[DFT-r2SCAN] amorphous Zr50Si37Y13 oxide (remark: a learned potential made the glass): static k value = 14.3
[r²SCAN with HSE06's shift] amorphous Ge17S57Te26 (remark: a learned potential made the glass): refractive index at 1550 nm = 2.661
[r²SCAN with HSE06's shift] amorphous Hf24.9Sr8.6Sc5.5O50.1N11 (remark: a learned potential made the glass): calculated Tauc gap energy ET = 4.13 eV, refractive index at 633 nm = 2.091
[DFT-r2SCAN] amorphous Al53Y47 oxide (remark: a learned potential made the glass): static k value = 13.0